| crystal | functional | remark | result |
|---|---|---|---|
| adsorbed Co monomer on C-modified Pt(111) (¼ ML C) | transition-state theory on RPBE with r2SCAN+rVV10's prefactor | not checked against measurements; the added element's arrangement is assumed | site-to-site jump frequency per path along the easiest direction at 25 °C 44 s⁻¹; site-to-site jump frequency per path along the easiest direction at 100 °C 6800 s⁻¹; site-to-site jump frequency per path along the easiest direction at 250 °C 2.2e+06 s⁻¹; site-to-site jump frequency per path along the easiest direction at 400 °C 5.2e+07 s⁻¹ |
| a single Mn adatom on Ru(10-10) | transition-state theory on PBEsol | the same calculation in r2SCAN+rVV10 missed its lab check on barriers | site-to-site jump frequency per path along the easiest direction at 25 °C 1.4e+10 s⁻¹; site-to-site jump frequency per path along the easiest direction at 100 °C 4.3e+10 s⁻¹; site-to-site jump frequency per path along the easiest direction at 250 °C 1.5e+11 s⁻¹ |
| lone hafnium adatom on a hexagonal BN monolayer | transition-state theory on HSE06//r2SCAN+rVV10 with r2SCAN+rVV10's prefactor | the same calculation in r2SCAN+rVV10 missed its lab check on barriers; only a scale, as the barrier is under 3 kT | site-to-site jump frequency per path along the easiest direction at 100 °C 1.4e+11 s⁻¹; site-to-site jump frequency per path along the easiest direction at 250 °C 3.1e+11 s⁻¹; site-to-site jump frequency per path along the easiest direction at 400 °C 4.8e+11 s⁻¹ |
| single B adatom on bare CoSi2(111), ending in a Si-Co-Si trilayer | transition-state theory on r2SCAN+rVV10 | this method missed its lab check on barriers; it lies within the top layers, so is no ordinary adatom | site-to-site jump frequency per path along the easiest direction at 25 °C 3.4e-08 s⁻¹; site-to-site jump frequency per path along the easiest direction at 100 °C 0.00040 s⁻¹; site-to-site jump frequency per path along the easiest direction at 250 °C 18 s⁻¹; site-to-site jump frequency per path along the easiest direction at 400 °C 6700 s⁻¹ |
| single Cu adatom on 3% biaxially tensile-strained Au(111) | transition-state theory on RPBE with r2SCAN+rVV10's prefactor | not checked against measurements | site-to-site jump frequency per path along the easiest direction at 25 °C 1.5e+11 s⁻¹ |
| single Ir adatom on single-layer WSe₂ with its in-plane lattice constant expanded by 3% in both directions | transition-state theory on HSE06//r2SCAN+rVV10 with r2SCAN+rVV10's prefactor | the same calculation in r2SCAN+rVV10 missed its lab check on barriers | site-to-site jump frequency per path along the easiest direction at 25 °C 1.7e-06 s⁻¹; site-to-site jump frequency per path along the easiest direction at 100 °C 0.011 s⁻¹; site-to-site jump frequency per path along the easiest direction at 250 °C 230 s⁻¹; site-to-site jump frequency per path along the easiest direction at 400 °C 56000 s⁻¹ |
| isolated In atom on the clean (101) surface of anatase-phase TiO₂ | transition-state theory on rev-vdW-DF2 with r2SCAN+rVV10's prefactor | the same calculation in r2SCAN+rVV10 missed its lab check on barriers | site-to-site jump frequency per path along the easiest direction at 25 °C 2.2e+06 s⁻¹; site-to-site jump frequency per path along the easiest direction at 100 °C 3.3e+07 s⁻¹; site-to-site jump frequency per path along the easiest direction at 250 °C 7.6e+08 s⁻¹; site-to-site jump frequency per path along the easiest direction at 400 °C 4.3e+09 s⁻¹ |
| single S atom adsorbed on clean GaN(101̄0) | transition-state theory on r2SCAN+rVV10 | this method missed its lab check on barriers; the search for paths was incomplete; assumes that the spin changes freely along the path | site-to-site jump frequency per path along the easiest direction at 25 °C 1.6e-10 s⁻¹; site-to-site jump frequency per path along the easiest direction at 100 °C 6.8e-06 s⁻¹; site-to-site jump frequency per path along the easiest direction at 250 °C 1.3 s⁻¹; site-to-site jump frequency per path along the easiest direction at 400 °C 1100 s⁻¹ |
| single yttrium atom on the (111) face of aluminum | transition-state theory on RPBE with r2SCAN+rVV10's prefactor | the same calculation in r2SCAN+rVV10 missed its lab check on barriers | site-to-site jump frequency per path along the easiest direction at 25 °C 1.3e+10 s⁻¹; site-to-site jump frequency per path along the easiest direction at 100 °C 3.4e+10 s⁻¹ |
| a single Ta adatom on Mo(110) under 1.5% of biaxial tension | transition-state theory on r2SCAN+rVV10 | not checked against measurements | site-to-site jump frequency per path along the easiest direction at 25 °C 500 s⁻¹; site-to-site jump frequency per path along the easiest direction at 100 °C 39000 s⁻¹; site-to-site jump frequency per path along the easiest direction at 250 °C 5.6e+06 s⁻¹; site-to-site jump frequency per path along the easiest direction at 400 °C 8.9e+07 s⁻¹ |
| single Ni adatom on 3% biaxially tensile-strained Co(0001) | transition-state theory on r2SCAN+rVV10 with RPBE's prefactor | not checked against measurements; only a scale, as the barrier is under 3 kT | site-to-site jump frequency per path along the easiest direction at 25 °C 3.1e+11 s⁻¹; site-to-site jump frequency per path along the easiest direction at 100 °C 4.8e+11 s⁻¹; site-to-site jump frequency per path along the easiest direction at 250 °C 7.8e+11 s⁻¹; site-to-site jump frequency per path along the easiest direction at 400 °C 1e+12 s⁻¹ |
| single Ti adatom on 3% biaxially tensile-strained Cu(110) | transition-state theory on PBEsol with r2SCAN+rVV10's prefactor | not checked against measurements; the adatom is metastable, as it's lower once it enters or rearranges the surface; only a scale, as the barrier is under 3 kT | site-to-site jump frequency per path along the easiest direction at 250 °C 2.5e+11 s⁻¹; site-to-site jump frequency per path along the easiest direction at 400 °C 4.2e+11 s⁻¹ |
| single Pb adatom on a MoTe₂ monolayer | transition-state theory on rev-vdW-DF2 | the same calculation in r2SCAN+rVV10 missed its lab check on barriers; the prefactor is assumed, and may be tenfold off | site-to-site jump frequency per path along the easiest direction at 25 °C 1.9e+11 s⁻¹ |
| single Sb adatom on a WS₂ monolayer | transition-state theory on PBEsol | the same calculation in r2SCAN+rVV10 missed its lab check on barriers; a closer site of lower spin may have been missed; the prefactor is assumed, and may be tenfold off; only a scale, as the barrier is under 3 kT | site-to-site jump frequency per path along the easiest direction at 25 °C 1.8e+12 s⁻¹; site-to-site jump frequency per path along the easiest direction at 100 °C 2.9e+12 s⁻¹; site-to-site jump frequency per path along the easiest direction at 250 °C 5.4e+12 s⁻¹; site-to-site jump frequency per path along the easiest direction at 400 °C 8.1e+12 s⁻¹ |
| single germanium atom on the (100) face of tantalum | transition-state theory on RPBE with r2SCAN+rVV10's prefactor | the same calculation in r2SCAN+rVV10 missed its lab check on barriers | site-to-site jump frequency per path along the easiest direction at 25 °C 6.9e-20 s⁻¹; site-to-site jump frequency per path along the easiest direction at 100 °C 1.7e-13 s⁻¹; site-to-site jump frequency per path along the easiest direction at 250 °C 3.4e-06 s⁻¹; site-to-site jump frequency per path along the easiest direction at 400 °C 0.038 s⁻¹ |
| single Co adatom on 1.5% biaxially tensile-strained Ti(0001) | transition-state theory on RPBE with PBEsol's prefactor | not checked against measurements; the adatom is metastable, as it's lower once it enters or rearranges the surface; functionals disagree on its spin | site-to-site jump frequency per path along the easiest direction at 25 °C 6.9e+08 s⁻¹; site-to-site jump frequency per path along the easiest direction at 100 °C 3.8e+09 s⁻¹; site-to-site jump frequency per path along the easiest direction at 250 °C 2.6e+10 s⁻¹; site-to-site jump frequency per path along the easiest direction at 400 °C 7.5e+10 s⁻¹ |
| single iron atom on the (100) face of nickel | transition-state theory on RPBE | the same calculation in r2SCAN+rVV10 missed its lab check on barriers | site-to-site jump frequency per path along the easiest direction at 25 °C 5.1 s⁻¹; site-to-site jump frequency per path along the easiest direction at 100 °C 1200 s⁻¹; site-to-site jump frequency per path along the easiest direction at 250 °C 640000 s⁻¹; site-to-site jump frequency per path along the easiest direction at 400 °C 2e+07 s⁻¹ |
| isolated S adatom on a 1T-PtSe₂ monolayer | transition-state theory on PBEsol | the same calculation in r2SCAN+rVV10 missed its lab check on barriers; the prefactor is assumed, and may be tenfold off | site-to-site jump frequency per path along the easiest direction at 25 °C 14 s⁻¹; site-to-site jump frequency per path along the easiest direction at 100 °C 3800 s⁻¹; site-to-site jump frequency per path along the easiest direction at 250 °C 2.5e+06 s⁻¹; site-to-site jump frequency per path along the easiest direction at 400 °C 9.7e+07 s⁻¹ |